Task: estimate the r2SCAN result for ThUO2N2 (space group R-3m).
Answer: total magnetic moment per atom 0.00 μB/atom

Task: estimate the r2SCAN result for Co₂PaSi₂ (space group I4/mmm, no. 139).
Answer: total magnetic moment per atom 0.08 μB/atom

Q: What does r2SCAN give for SrCa(CO3)2 (space group P21/m)?
A: The total magnetic moment per atom is 0.00 μB/atom.

Task: estimate the r2SCAN+U result for MnCaK₂Cl₆ (space group R-3, no. 148) (remark: the magnetic order is undecided).
Answer: total magnetic moment per atom 0.50 μB/atom

Task: estimate the HSE06+D3 result for CuInTe₂ (copper indium telluride) (space group I-42d, no. 122).
Answer: total magnetic moment per atom 0.00 μB/atom

Task: estimate the r2SCAN result for CuNiEu₂As₂ (space group Imm2, no. 44).
Answer: total magnetic moment per atom 2.24 μB/atom

Q: What does r2SCAN+U give for TiAgF₆ (space group C2, no. 5) (remark: the magnetic order is undecided)?
A: The total magnetic moment per atom is 0.12 μB/atom.

Q: What does PBE give for Mn4Al4C (space group I4/mmm)?
A: The total magnetic moment per atom is 0.77 μB/atom.

Task: estimate the r2SCAN+rVV10 result for PdCa₂I₂ (space group P-3m1, no. 164).
Answer: total magnetic moment per atom 0.00 μB/atom

Q: What does HSEsol give for In2Te3 (space group Imm2)?
A: The total magnetic moment per atom is 0.00 μB/atom.

Task: estimate the r2SCAN+rVV10 result for Si₃B₁₈As₈Se (space group P321, no. 150).
Answer: total magnetic moment per atom 0.00 μB/atom

Task: estimate the PBE result for RhAs₂ (rhodium diarsenide) (space group Pa-3, no. 205).
Answer: total magnetic moment per atom 0.00 μB/atom

Q: What does PBE give for PtTa₃CeB₄ (space group Imm2, no. 44)?
A: The total magnetic moment per atom is 0.00 μB/atom.

Task: estimate the r2SCAN result for CsSrRh4As4 (space group P4/mmm).
Answer: total magnetic moment per atom 0.00 μB/atom

Task: estimate the r2SCAN+rVV10 result for CrLi₂F₆ (space group P4₂/mnm, no. 136) (remark: the magnetic order is undecided).
Answer: total magnetic moment per atom 0.22 μB/atom

Task: estimate the r2SCAN+rVV10 result for MnLiSb (space group F-43m, no. 216).
Answer: total magnetic moment per atom 0.00 μB/atom

Task: estimate the r2SCAN+U result for vanadium dioxide(M1).
Answer: total magnetic moment per atom 0.00 μB/atom

Q: What does r2SCAN give for AlLiSi₄O₁₀ petalite?
A: The total magnetic moment per atom is 0.00 μB/atom.

Q: What does r2SCAN+U give for UAlSr₂O₆ (space group Fm-3m, no. 225) (remark: the magnetic order is undecided)?
A: The total magnetic moment per atom is 0.00 μB/atom.

Task: estimate the r2SCAN+rVV10 result for Mn₂SrO₄ (space group Ama2, no. 40).
Answer: total magnetic moment per atom 0.00 μB/atom

Task: estimate the r2SCAN result for Al₂Mg (space group Fd-3m, no. 227).
Answer: total magnetic moment per atom 0.00 μB/atom

Task: estimate the r2SCAN result for Pt₂NiFe₃Cr₂ (space group Fmmm, no. 69).
Answer: total magnetic moment per atom 0.23 μB/atom

Q: What does optB86b-vdW give for SnGeS₂ (space group Pmc2₁, no. 26)?
A: The total magnetic moment per atom is 0.00 μB/atom.

Task: estimate the r2SCAN+rVV10 result for KCa2InBr6 (space group Amm2).
Answer: total magnetic moment per atom 0.00 μB/atom

Q: What does r2SCAN+U give for PtNiNd₂O₆ (space group P2₁/c, no. 14) (remark: 4f moments left out)?
A: The total magnetic moment per atom is 0.00 μB/atom.

Q: What does r2SCAN give for Cd₆BaLi₃ (space group P6/mmm, no. 191)?
A: The total magnetic moment per atom is 0.00 μB/atom.

Task: estimate the r2SCAN result for AlMn₄V₂Si (space group P4/mmm, no. 123).
Answer: total magnetic moment per atom 1.12 μB/atom

Q: What does r2SCAN+D4 give for NH₄GeBr₃ (space group R3m, no. 160)?
A: The total magnetic moment per atom is 0.00 μB/atom.

Q: What does r2SCAN give for RbCsCN₂ (space group P-3m1, no. 164)?
A: The total magnetic moment per atom is 0.00 μB/atom.

Q: What does PBE give for Ir₉Ca₅B₂Sb₂ (space group P-6m2, no. 187)?
A: The total magnetic moment per atom is 0.00 μB/atom.

Task: estimate the r2SCAN result for InAuY₂ (space group Fm-3m, no. 225).
Answer: total magnetic moment per atom 0.00 μB/atom

Q: What does r2SCAN give for CsAlCl₄ (cesium tetrachloroaluminate) (space group I-4, no. 82)?
A: The total magnetic moment per atom is 0.00 μB/atom.